rhombohedral LaOF; r2SCAN+rVV10; shear modulus: 55 GPa; Young's modulus: 143 GPa
Nb2ZrC3 in P-3m1; r²SCAN; shear modulus: 203 GPa; Young's modulus: 492 GPa
In3Zr10Sb3 in Fmm2; r²SCAN; shear modulus: 56 GPa; Young's modulus: 144 GPa
RbNa3Ag8 in R3m; r²SCAN; shear modulus: 19 GPa; Young's modulus: 50 GPa
SnMg3Cs2P4 in Cm; r2SCAN+rVV10; shear modulus: 24 GPa; Young's modulus: 60 GPa
IrY2Ge2 in C2/m; r²SCAN; shear modulus: 58 GPa; Young's modulus: 148 GPa
CuScGe in Pnma; r²SCAN; shear modulus: 64 GPa; Young's modulus: 161 GPa
NbMnSr2O6 in I4/m; r2SCAN+U; shear modulus: 79 GPa; Young's modulus: 204 GPa
Ag16Hg7MnSn8Se8S24 in Cm; r2SCAN+rVV10; shear modulus: 12 GPa; Young's modulus: 34 GPa
GaCd7 in P-6m2; GGA-PBEsol; shear modulus: 3 GPa; Young's modulus: 10 GPa
W5Nb3 in Im-3m; r²SCAN; shear modulus: 103 GPa; Young's modulus: 273 GPa
PdY3Si2 in Pnma; r²SCAN; shear modulus: 45 GPa; Young's modulus: 114 GPa
YGeO in P4/nmm; r²SCAN; shear modulus: 25 GPa; Young's modulus: 67 GPa
AlW2Si3 in P4mm; r²SCAN; shear modulus: 158 GPa; Young's modulus: 381 GPa
Mn7HgBa16I48 in P-1; r2SCAN+U+rVV10; shear modulus: 9 GPa; Young's modulus: 24 GPa
NpAl4 in Imma; r²SCAN; shear modulus: 58 GPa; Young's modulus: 140 GPa
AlTi6Sb in Pm-3; GGA-PBEsol; shear modulus: 46 GPa; Young's modulus: 123 GPa
MoLa2O6 in I41/acd; r²SCAN; shear modulus: 48 GPa; Young's modulus: 125 GPa
Fe13Co3 in P4/mmm; r²SCAN; shear modulus: 90 GPa; Young's modulus: 233 GPa
Ag3Mg2Ba in Cmcm; r²SCAN; shear modulus: 15 GPa; Young's modulus: 40 GPa
CuLa2Si2 in C2/m; r²SCAN; shear modulus: 43 GPa; Young's modulus: 103 GPa
MnMgSiO4 in Pnma; r2SCAN+U; shear modulus: 63 GPa; Young's modulus: 162 GPa
YCoO3 in Pnma; r2SCAN+U; shear modulus: 111 GPa; Young's modulus: 285 GPa
W5Si3-type Cr5Si3; r²SCAN; shear modulus: 124 GPa; Young's modulus: 287 GPa
SmPd2Ga in Pnma; r²SCAN; shear modulus: 35 GPa; Young's modulus: 96 GPa
Cu3Si in P63/mmc; GGA-PBEsol; shear modulus: 60 GPa; Young's modulus: 161 GPa
MoO2Br2 in Cc; r2SCAN+D4; shear modulus: 13 GPa; Young's modulus: 34 GPa
NiCu23O24 in P-1; r2SCAN+U; shear modulus: 29 GPa; Young's modulus: 81 GPa
Bi2AuZr6 in P-62m; r²SCAN; shear modulus: 56 GPa; Young's modulus: 144 GPa
AgSb15Si16Te48 in R3; r2SCAN+rVV10; shear modulus: 13 GPa; Young's modulus: 33 GPa
Ni2Hf3Si3 in Cmcm; r²SCAN; shear modulus: 103 GPa; Young's modulus: 258 GPa
Ca2Zn3Ga5 in P-4m2; r2SCAN+rVV10; shear modulus: 42 GPa; Young's modulus: 105 GPa